First-principles data

HfTiCN (space group R3m)
functional: time-dependent r2SCAN
main EELS peak energy (TDDFT): 23.6 eV

Y2Cu2Si3 (space group Cmcm)
functional: r2SCAN
λ × mean-squared phonon energy: 165 meV²
α²F-weighted log-average phonon energy from r2SCAN, including any correction for SOC: 20.8 meV